DFT results

Calculations on Hf5Zr3S4 (Cm) with HSE yield a formation enthalpy of -1.18 eV/atom.